Calculated properties

With PET-OMat-S (machine-learned potential), we obtain for Mn2RhIn (F-43m) (remark: not the ground state) a compression modulus of 147 GPa.
Calculations on GaInNSb (#31) with PET-OMat-S (machine-learned potential) yield a compression modulus of 67 GPa.